Relaxed structures from a DFT study of these cases:
- an O vacancy with added N near the interface of amorphous HfO2 on amorphous Al2O3
- an O vacancy near the interface of amorphous HfO2 on amorphous Al2O3

They can include metastable forms and reference structures, such as a clean host or a free molecule. Learned potentials proposed many of the starting structures, and made any amorphous part.

A periodic cell (Al52Hf40NO157, charge +1), relaxed in r2SCAN:
250
Lattice="11 0 0 0 11 0 0 0 23.3476" pbc="T T T"
Al 3.322 7.151 0.022
O 0.765 4.508 0.147
Hf 0.067 6.543 0.236
Hf 1.2 9.482 0.324
Hf 4.705 2.3 0.436
O 2.432 0.155 0.529
O 9.682 3.083 0.516
O 3.767 5.443 0.537
O 7.122 7.261 0.634
Hf 8.179 1.846 0.822
Hf 4.524 9.988 0.956
O 10.062 8.216 1.149
Hf 8.085 8.941 1.089
O 1.748 7.592 1.186
O 4.431 7.811 1.334
O 8.59 10.981 1.481
O 7.502 4.981 1.587
O 0.987 1.924 1.664
Hf 5.389 5.81 1.825
O 6.316 9.813 1.797
O 4.422 1.142 1.999
O 5.082 3.75 1.955
O 10.223 5.652 2.031
Hf 0.077 3.754 2.129
O 0.903 9.832 2.349
Hf 2.329 0.678 2.721
O 7.083 1.767 2.659
O 3.462 9.916 2.655
O 1.682 4.395 2.985
Hf 2.933 7.981 3.067
Hf 10.713 8.26 3.125
O 8.437 9.026 3.169
Hf 8.452 5.264 3.333
O 3.958 6.274 3.358
Hf 7.356 10.865 3.358
O 9.539 3.467 3.511
O 6.609 6.458 3.487
Hf 5.259 2.597 3.65
O 1.231 7.111 3.711
O 3.459 1.753 4.11
O 9.429 6.964 4.172
O 7.069 3.973 4.332
O 1.201 0.821 4.387
O 8.92 0.524 4.5
Hf 2.574 5.143 4.545
O 4.472 4.197 4.576
Hf 7.471 7.944 4.733
O 6.342 9.742 4.753
O 10.778 9.109 4.95
Hf 8.366 2.486 5.003
O 3.213 8.471 4.977
O 6.402 1.561 5.176
Hf 10.728 0.061 5.445
O 1.849 3.478 5.479
Hf 5.741 5.543 5.507
O 7.77 6.037 5.7
O 5.742 7.543 5.849
Hf 2.556 1.568 6.008
O 4.096 0.194 6.147
O 10.297 2.054 6.141
O 10.074 5.097 6.09
O 1.358 6.038 6.071
Hf 10.513 7.17 6.084
Hf 4.619 9.234 6.058
O 8.568 8.608 6.238
O 3.872 5.64 6.621
O 4.184 2.71 6.802
O 1.374 10.973 6.784
O 8.142 3.154 6.865
Hf 0.662 4.093 6.954
Hf 5.588 1.23 7.177
O 0.894 8.189 7.308
O 6.284 4.948 7.396
Hf 8.405 5.098 7.428
O 9.868 10.644 7.409
O 7.671 0.839 7.564
Hf 7.887 9.851 7.594
Hf 2.498 6.934 7.698
O 5.849 10.098 7.725
O 1.61 2.374 7.819
O 9.567 6.911 7.854
O 3.701 8.623 7.873
Hf 9.41 1.787 8.03
Hf 4.579 4.176 8.163
O 10.094 3.821 8.328
O 1.779 5.078 8.333
Hf 0.62 9.931 8.336
O 5.848 2.579 8.719
O 3.936 0.831 8.855
O 0.027 0.779 9.393
O 4.141 5.918 9.353
O 8.331 9.305 9.399
O 8.344 5.474 9.515
Hf 4.3 9.842 9.495
Hf 2.111 1.603 9.631
O 3.361 3.387 9.711
O 2.118 10.301 9.726
O 1.912 7.149 9.78
Hf 9.354 7.389 9.863
O 10.913 8.711 9.868
O 8.975 2.201 9.959
O 5.835 8.427 10.092
Hf 9.665 4.154 10.341
Hf 2.272 5.206 10.304
O 5.744 0.014 10.554
Hf 5.152 2.066 10.558
O 0.813 3.775 10.582
O 5.593 3.979 10.944
O 10.474 6.096 10.969
Hf 4.847 6.897 10.96
O 3.589 8.682 11.11
Hf 7.189 9.679 11.13
Hf 10.11 0.789 11.293
O 3.385 1.448 11.311
Hf 1.486 8.78 11.26
O 8.393 7.942 11.539
O 8.191 0.321 11.821
O 0.94 1.551 11.818
O 3.242 5.994 11.971
O 6.411 6.216 12.041
O 10.937 10.076 12.045
O 9.808 2.976 12.194
Al 6.691 4.214 12.245
Al 0.743 3.292 12.303
N 8.749 4.138 12.251
O 6.43 2.275 12.661
Al 10.673 6.31 12.74
O 1.097 7.446 12.793
Al 2.565 1.266 12.857
Al 7.513 7.272 13.002
O 6.734 9.038 13.002
O 0.591 4.859 13.124
O 2.077 10.462 13.213
Al 8.073 1.394 13.351
O 2.174 3.02 13.372
O 9.843 0.81 13.615
O 9.061 6.379 13.61
Al 2.742 6.643 13.602
O 4.147 0.73 13.686
Al 0.31 10.658 13.825
O 6.749 4.586 13.987
O 3.529 8.22 13.99
Al 5.564 1.628 14.118
Al 8.525 4.526 14.189
Al 3.537 10.049 14.263
O 6.928 0.493 14.438
O 4.422 5.883 14.431
O 8.593 2.744 14.485
Al 1.512 4.148 14.711
Al 6.79 9.728 14.65
O 6.748 7.307 14.779
O 0.89 1.216 14.856
Al 10.232 2.099 14.964
Al 4.891 7.553 15.013
Al 5.438 4.652 15.141
O 1.991 5.875 15.07
O 10.801 9.66 15.199
O 10.784 3.862 15.323
O 5.146 9.515 15.302
O 5.211 2.842 15.39
O 8.203 9.219 15.598
O 3.033 10.801 15.798
O 8.474 5.242 15.892
Al 8.209 7.345 15.909
O 2.36 3.21 16.004
Al 2.185 1.35 16.06
O 9.993 7.119 16.23
O 9.712 1.185 16.374
Al 9.319 10.406 16.377
Al 10.276 5.244 16.497
Al 0.085 8.482 16.497
O 4.281 7.325 16.677
Al 2.353 6.302 16.812
O 5.872 4.923 16.897
Al 4.337 10.318 16.997
Al 5.524 2.399 17.148
O 1.646 7.95 17.151
O 5.322 0.725 17.343
O 7.267 2.865 17.366
Al 7.635 4.674 17.368
O 0.787 5.524 17.353
O 7.361 7.205 17.5
Al 8.532 1.663 17.573
O 10.36 9.693 17.642
O 8.013 10.99 17.609
O 2.522 1.563 17.757
Al 2.566 3.404 17.785
Al 5.605 7.623 17.809
O 3.223 5.183 17.912
O 9.66 4.407 17.992
O 5.513 9.339 18.016
O 2.972 10.085 18.216
O 4.439 3.17 18.418
Al 4.927 4.984 18.471
Al 2.128 8.674 18.696
Al 6.843 10.284 18.687
O 1.21 3.546 18.961
Al 0.21 5.037 19.032
O 9.14 2.075 19.145
O 7.647 5.148 19.089
O 5.335 6.594 19.184
Al 10.707 10.389 19.242
Al 2.707 0.518 19.26
Al 8.008 7.016 19.281
O 0.872 0.648 19.547
O 9.719 6.951 19.534
O 7.624 8.899 19.516
Al 8.857 3.868 19.611
O 0.703 9.012 19.695
O 3.079 7.925 19.945
O 1.127 6.274 19.966
O 6.71 0.456 20.098
Al 1.023 2.31 20.207
O 2.775 1.994 20.307
O 5.383 4.447 20.28
Al 4.001 3.218 20.392
O 9.464 10.801 20.398
Al 8.278 1.299 20.543
Al 0.019 7.58 20.464
O 3.801 10.652 20.55
O 10.31 4.247 20.562
Al 2.704 6.318 20.779
O 7.879 3.074 20.897
Al 5.737 6.108 20.994
O 7.274 7.002 21.021
O 3.003 4.54 21.122
Al 3.996 8.897 21.147
Al 7.256 8.744 21.226
Al 5.3 0.327 21.266
O 5.092 2.262 21.435
O 5.671 9.389 21.582
Al 6.408 3.509 21.66
O 4.335 6.975 21.727
O 0.487 2.409 21.912
Al 9.555 10.645 22.143
O 0.105 8.105 22.182
O 8.485 1.023 22.324
Al 10.389 3.869 22.351
O 6.392 5.117 22.436
O 1.953 6.347 22.431
O 8.412 9.317 22.444
O 9.456 5.548 22.729
O 3.123 8.961 22.786
Al 2.52 4.562 22.898
O 0.093 10.96 22.899
O 5.19 0.411 23.043
O 2.833 2.799 23.23
Al 1.357 1.544 23.273
O 6.641 2.741 23.318
Al 7.792 5.748 23.328

A periodic cell (Al52Hf40NO157, charge +2, net moment 1 μB), relaxed in r2SCAN:
250
Lattice="11 0 0 0 11 0 0 0 23.3476" pbc="T T T"
Al 3.305 7.157 0.034
O 0.751 4.507 0.149
Hf 0.055 6.544 0.235
Hf 1.19 9.483 0.338
Hf 4.691 2.289 0.443
O 9.671 3.08 0.52
O 3.758 5.447 0.541
O 2.425 0.152 0.559
O 7.102 7.248 0.646
Hf 8.171 1.839 0.822
Hf 4.507 9.991 0.986
O 10.054 8.222 1.141
Hf 8.067 8.931 1.085
O 1.739 7.594 1.191
O 4.412 7.827 1.345
O 8.583 10.972 1.486
O 7.492 4.97 1.597
O 0.97 1.916 1.678
Hf 5.378 5.81 1.825
O 6.312 9.814 1.796
O 4.425 1.134 2.016
O 5.074 3.746 1.958
O 10.207 5.651 2.034
Hf 0.057 3.748 2.122
O 0.897 9.828 2.365
Hf 2.336 0.693 2.741
O 7.094 1.768 2.669
O 3.462 9.922 2.713
O 1.679 4.377 2.963
Hf 2.911 7.986 3.089
Hf 10.69 8.263 3.116
O 8.438 9.008 3.164
Hf 8.445 5.257 3.339
O 3.934 6.274 3.335
Hf 7.368 10.861 3.351
O 9.535 3.466 3.522
O 6.596 6.443 3.503
Hf 5.276 2.607 3.655
O 1.207 7.115 3.7
O 3.46 1.799 4.118
O 9.429 6.957 4.185
O 7.064 3.96 4.346
O 1.238 0.809 4.429
O 8.94 0.502 4.495
Hf 2.581 5.118 4.502
O 4.488 4.216 4.577
Hf 7.469 7.928 4.727
O 6.326 9.716 4.712
Hf 8.369 2.468 5.004
O 3.208 8.393 5.042
O 10.787 9.099 4.959
O 6.423 1.545 5.183
Hf 10.742 0.049 5.452
O 1.859 3.489 5.495
Hf 5.761 5.528 5.543
O 7.785 6.014 5.701
O 5.744 7.531 5.867
Hf 2.591 1.595 6.031
O 1.403 6.052 6.021
Hf 4.648 9.262 6.013
O 4.144 0.225 6.108
O 10.284 2.028 6.133
O 10.103 5.104 6.114
Hf 10.543 7.188 6.078
O 8.561 8.615 6.227
O 3.882 5.596 6.669
O 4.263 2.761 6.848
O 1.413 10.988 6.821
O 8.142 3.15 6.869
Hf 0.683 4.14 6.972
Hf 5.623 1.242 7.199
O 0.911 8.2 7.314
Hf 8.436 5.089 7.437
O 9.906 10.608 7.418
O 6.326 5.007 7.467
O 7.699 0.809 7.572
Hf 2.578 6.957 7.58
Hf 7.925 9.819 7.617
O 5.875 10.091 7.696
O 1.625 2.429 7.805
O 9.577 6.937 7.85
O 3.702 8.681 7.855
Hf 9.441 1.753 8.014
O 10.117 3.771 8.342
Hf 4.656 4.175 8.251
O 1.48 5.376 8.402
Hf 0.694 9.945 8.352
O 3.933 0.823 8.726
O 5.898 2.578 8.814
O 3.966 6.058 9.286
O 0.036 0.807 9.364
O 8.444 9.236 9.41
Hf 4.325 9.928 9.422
O 8.437 5.457 9.517
Hf 2.188 1.683 9.62
O 3.233 3.561 9.609
O 2.154 10.357 9.765
O 8.919 2.163 9.946
Hf 9.429 7.303 9.863
O 1.965 7.414 9.87
O 0.045 8.61 9.95
O 5.864 8.46 10.034
Hf 2.176 5.221 10.279
Hf 9.737 4.01 10.356
O 0.911 3.657 10.499
O 5.858 10.999 10.467
Hf 5.467 2.049 10.728
O 10.615 5.967 10.942
Hf 4.699 7.079 10.891
O 5.397 4.088 10.97
O 3.64 8.812 11.15
Hf 7.272 9.654 11.088
O 3.638 1.549 11.239
Hf 10.186 0.88 11.28
Hf 1.518 8.949 11.43
O 8.435 7.853 11.537
O 1.24 1.413 11.644
N 8.106 4.375 11.721
O 8.257 0.308 11.762
O 3.183 6.058 11.932
O 10.166 2.791 12.059
O 6.186 6.476 12.127
O 10.945 10.119 12.093
Al 0.905 3.151 12.231
Al 6.338 4.699 12.248
O 6.43 2.153 12.613
Al 2.733 1.201 12.739
Al 10.783 6.201 12.711
O 1.078 7.453 12.828
O 0.763 4.773 13.043
Al 7.522 7.328 13
O 6.863 9.095 13.007
O 2.122 10.419 13.194
Al 8.092 1.375 13.276
O 2.263 2.887 13.381
O 9.072 6.082 13.432
O 4.243 0.629 13.618
O 9.829 0.798 13.633
Al 2.732 6.624 13.606
Al 0.309 10.693 13.862
O 6.633 4.575 13.98
O 3.549 8.195 13.974
Al 5.596 1.596 14.122
O 8.634 2.841 14.24
Al 8.386 4.567 14.249
Al 3.587 10.014 14.266
O 4.404 5.856 14.422
O 6.997 0.532 14.472
Al 1.539 4.101 14.677
Al 6.824 9.776 14.653
O 6.819 7.28 14.753
O 0.859 1.204 14.885
Al 10.223 2.135 14.898
Al 4.915 7.534 14.999
O 1.974 5.849 15.065
Al 5.354 4.611 15.196
O 10.79 9.662 15.196
O 10.801 3.868 15.297
O 5.184 9.489 15.272
O 5.196 2.798 15.393
O 8.191 9.239 15.643
O 3.075 10.819 15.769
O 8.433 5.223 15.905
Al 2.186 1.349 16.045
O 2.375 3.205 15.997
Al 8.178 7.408 15.986
O 9.959 7.117 16.174
O 9.619 1.251 16.304
Al 9.316 10.45 16.375
Al 10.255 5.217 16.48
Al 0.062 8.483 16.489
O 4.307 7.322 16.655
Al 2.296 6.28 16.81
O 5.845 4.906 16.914
Al 4.329 10.32 17.019
O 1.628 7.944 17.136
Al 5.507 2.386 17.172
O 5.331 0.711 17.355
O 7.246 2.867 17.367
Al 7.617 4.674 17.403
O 0.737 5.537 17.358
O 7.333 7.19 17.531
O 8.026 0 17.636
Al 8.517 1.679 17.588
O 10.356 9.714 17.627
O 2.509 1.551 17.746
Al 2.547 3.389 17.79
Al 5.577 7.623 17.835
O 3.195 5.176 17.893
O 9.613 4.399 17.978
O 5.507 9.339 18.022
O 2.949 10.081 18.203
O 4.413 3.164 18.42
Al 4.89 4.978 18.486
Al 2.109 8.666 18.691
Al 6.842 10.284 18.697
O 1.178 3.545 18.947
Al 0.18 5.045 19.041
O 7.626 5.145 19.119
O 9.134 2.077 19.157
O 5.299 6.585 19.196
Al 10.69 10.389 19.243
Al 2.684 0.514 19.261
Al 7.997 7.006 19.312
O 0.853 0.649 19.543
O 9.715 6.925 19.522
O 7.623 8.891 19.52
Al 8.839 3.862 19.628
O 0.679 9.004 19.68
O 3.062 7.929 19.946
O 1.119 6.272 19.965
O 6.699 0.454 20.105
Al 0.998 2.313 20.206
O 2.751 1.999 20.297
O 5.36 4.439 20.286
Al 3.978 3.214 20.412
O 9.451 10.794 20.403
Al 0.006 7.574 20.464
O 3.778 10.653 20.544
Al 8.268 1.291 20.552
O 10.297 4.247 20.563
Al 2.69 6.321 20.79
O 7.863 3.064 20.906
Al 5.717 6.101 21.007
O 7.252 7.004 21.03
O 2.983 4.54 21.129
Al 7.237 8.748 21.228
Al 3.973 8.9 21.153
Al 5.28 0.319 21.27
O 5.072 2.254 21.444
O 5.653 9.392 21.566
Al 6.392 3.499 21.668
O 4.316 6.977 21.733
O 0.474 2.408 21.916
Al 9.55 10.635 22.149
O 0.088 8.102 22.177
O 8.48 1.014 22.33
Al 10.38 3.867 22.355
O 6.38 5.108 22.441
O 1.937 6.349 22.439
O 8.396 9.312 22.446
O 9.443 5.544 22.73
O 3.106 8.967 22.792
Al 2.508 4.561 22.908
O 0.089 10.961 22.902
O 5.164 0.398 23.049
O 2.82 2.795 23.24
Al 1.342 1.539 23.284
O 6.627 2.727 23.324
Al 7.781 5.735 23.338

A periodic cell (Al52Hf40NO157, charge +1), relaxed in r2SCAN:
250
Lattice="11 0 0 0 11 0 0 0 23.3476" pbc="T T T"
Al 3.313 7.16 0.021
O 0.767 4.517 0.151
Hf 0.066 6.556 0.225
Hf 1.197 9.489 0.376
Hf 4.711 2.316 0.453
O 9.69 3.081 0.522
O 3.765 5.455 0.536
O 2.43 0.159 0.57
O 7.135 7.274 0.619
Hf 8.194 1.838 0.83
Hf 4.534 9.992 0.962
Hf 8.105 8.941 1.116
O 1.763 7.581 1.167
O 10.107 8.252 1.158
O 4.434 7.834 1.323
O 8.612 10.973 1.494
O 7.502 4.993 1.588
O 0.995 1.932 1.692
Hf 5.367 5.828 1.85
O 6.332 9.827 1.798
O 4.436 1.185 2.029
O 5.092 3.774 1.959
O 10.241 5.702 2.048
Hf 0.093 3.776 2.14
O 0.958 9.762 2.414
O 7.112 1.772 2.661
O 3.505 9.957 2.669
Hf 2.369 0.719 2.769
O 1.684 4.375 3.018
Hf 2.929 8.023 3.056
Hf 10.72 8.169 3.158
O 8.436 8.989 3.186
Hf 8.426 5.246 3.338
O 3.945 6.306 3.337
Hf 7.372 10.869 3.371
O 9.551 3.477 3.514
O 6.609 6.459 3.513
Hf 5.281 2.64 3.668
O 1.279 7.064 3.696
O 3.469 1.829 4.147
O 9.42 6.92 4.234
O 7.082 3.957 4.33
O 1.249 0.836 4.439
O 8.96 0.498 4.48
O 4.48 4.237 4.593
Hf 2.555 5.217 4.572
Hf 7.456 7.921 4.752
O 6.378 9.738 4.77
Hf 8.384 2.463 4.994
O 3.196 8.546 4.954
O 10.789 9.061 4.971
O 6.43 1.54 5.148
Hf 10.766 0.028 5.449
O 1.883 3.543 5.553
Hf 5.667 5.559 5.617
O 7.719 6.011 5.777
O 5.739 7.583 5.875
Hf 4.612 9.283 6.036
O 4.153 0.264 6.094
Hf 2.599 1.641 6.084
O 10.257 2.034 6.125
O 1.266 6.064 6.061
O 9.998 5.081 6.155
Hf 10.417 7.164 6.184
O 8.588 8.531 6.287
O 3.768 5.871 6.452
O 1.406 10.993 6.813
O 8.065 3.122 6.864
O 4.313 2.816 6.97
Hf 0.624 4.147 6.992
Hf 5.635 1.25 7.177
O 0.81 8.165 7.388
O 9.889 10.591 7.4
O 7.707 0.782 7.508
O 6.231 5.016 7.518
Hf 8.332 5.034 7.461
Hf 7.888 9.8 7.611
Hf 2.521 6.947 7.66
O 5.848 10.116 7.705
O 1.541 2.424 7.808
O 3.632 8.717 7.839
Hf 9.428 1.722 8.015
O 9.449 6.794 7.999
O 10.016 3.783 8.357
O 1.41 5.365 8.425
Hf 0.669 9.948 8.366
Hf 4.8 4.04 8.589
O 3.851 0.834 8.675
O 5.989 2.405 8.915
O 4.022 5.93 9.233
O 0.017 0.792 9.358
O 8.383 9.246 9.408
Hf 4.256 9.977 9.413
Hf 2.152 1.695 9.624
O 3.119 3.537 9.605
O 8.253 5.428 9.779
O 2.123 10.359 9.759
O 8.909 2.074 9.937
Hf 9.491 7.373 9.942
O 2.226 7.355 9.975
O 5.76 8.473 9.99
O 10.982 8.717 9.959
Hf 2.13 5.247 10.303
Hf 9.716 3.92 10.397
O 5.828 10.967 10.449
O 0.866 3.652 10.543
O 5.381 4.016 10.797
Hf 4.44 7.19 10.813
Hf 5.54 1.938 10.851
O 10.679 6 10.917
Hf 7.198 9.597 11.079
O 3.654 1.527 11.237
N 8.078 4.781 11.17
Hf 10.169 0.8 11.282
O 3.631 9.014 11.26
Hf 1.522 8.912 11.397
O 8.385 7.845 11.543
O 1.222 1.392 11.639
O 8.233 0.247 11.776
Al 6.409 4.853 11.909
O 3.196 5.943 11.993
O 6.013 6.581 12.022
O 10.103 2.729 12.073
O 10.943 10.085 12.135
Al 0.862 3.116 12.246
O 6.472 2.104 12.647
Al 2.729 1.183 12.732
Al 10.79 6.192 12.709
O 1.108 7.425 12.83
Al 7.424 7.286 12.966
O 6.815 9.075 13.015
O 0.706 4.728 13.068
O 2.11 10.44 13.217
Al 8.116 1.354 13.287
O 2.234 2.853 13.383
O 9.124 6.123 13.473
O 4.252 0.629 13.632
Al 2.759 6.597 13.615
O 9.825 0.774 13.658
O 6.719 4.645 13.69
Al 0.315 10.676 13.878
O 3.529 8.188 14.004
Al 5.621 1.564 14.152
O 8.64 2.852 14.242
Al 8.43 4.591 14.182
Al 3.57 10.004 14.253
O 4.435 5.881 14.442
O 7.026 0.511 14.494
Al 1.544 4.07 14.675
O 6.801 7.243 14.749
Al 6.828 9.762 14.651
O 0.839 1.192 14.919
Al 10.216 2.123 14.918
Al 5.503 4.664 15.042
Al 4.907 7.547 15.015
O 1.99 5.815 15.065
O 10.784 9.648 15.215
O 5.294 2.884 15.295
O 10.815 3.84 15.329
O 5.186 9.487 15.28
O 8.192 9.211 15.635
O 3.041 10.781 15.763
O 8.419 5.211 15.868
Al 2.187 1.325 16.05
O 2.402 3.179 15.991
Al 8.186 7.378 15.956
O 9.962 7.097 16.198
O 9.6 1.229 16.31
Al 9.318 10.427 16.365
Al 10.261 5.204 16.465
Al 0.06 8.467 16.502
O 4.328 7.357 16.684
Al 2.293 6.265 16.802
O 5.878 4.898 16.851
Al 4.352 10.331 16.976
O 5.279 0.788 17.136
Al 5.513 2.458 17.084
O 1.635 7.934 17.133
O 7.256 2.862 17.363
Al 7.638 4.658 17.382
O 0.74 5.525 17.354
O 7.355 7.21 17.527
Al 8.501 1.654 17.589
O 10.352 9.706 17.639
O 8.022 10.974 17.643
O 2.495 1.541 17.753
Al 2.561 3.381 17.78
Al 5.608 7.667 17.84
O 3.202 5.185 17.892
O 9.611 4.39 17.961
O 5.549 9.396 18.033
O 2.989 10.079 18.2
O 4.428 3.177 18.381
Al 4.912 4.998 18.431
Al 2.139 8.665 18.674
Al 6.919 10.234 18.754
O 1.191 3.545 18.947
Al 0.188 5.046 19.036
O 9.139 2.064 19.148
O 7.638 5.137 19.101
O 5.333 6.594 19.181
Al 10.712 10.384 19.246
Al 2.703 0.51 19.257
Al 8.017 6.982 19.31
O 9.739 6.898 19.517
O 0.876 0.64 19.567
Al 8.851 3.851 19.614
O 7.661 8.853 19.567
O 0.704 8.995 19.667
O 3.085 7.929 19.936
O 1.14 6.268 19.952
O 6.721 0.445 20.106
Al 1.028 2.314 20.21
O 2.782 2.003 20.282
O 5.381 4.441 20.256
Al 4.008 3.223 20.385
O 9.469 10.788 20.405
Al 0.027 7.569 20.453
O 3.802 10.655 20.544
Al 8.289 1.29 20.558
O 10.305 4.241 20.557
Al 2.71 6.319 20.775
O 7.881 3.062 20.901
Al 5.725 6.088 20.993
O 7.275 6.969 21.042
O 3.009 4.54 21.121
Al 3.988 8.902 21.152
Al 5.298 0.329 21.27
Al 7.254 8.707 21.278
O 5.096 2.259 21.422
O 5.672 9.386 21.58
Al 6.411 3.494 21.663
O 4.333 6.977 21.722
O 0.499 2.412 21.919
O 0.082 8.098 22.164
Al 9.566 10.628 22.154
O 8.497 1.011 22.331
Al 10.392 3.869 22.36
O 6.378 5.099 22.434
O 1.95 6.349 22.417
O 8.419 9.309 22.462
O 9.452 5.54 22.733
O 3.114 8.973 22.783
Al 2.522 4.568 22.899
O 0.096 10.958 22.92
O 5.174 0.421 23.046
O 2.838 2.804 23.238
Al 1.36 1.547 23.3
O 6.65 2.726 23.32
Al 7.78 5.747 23.322
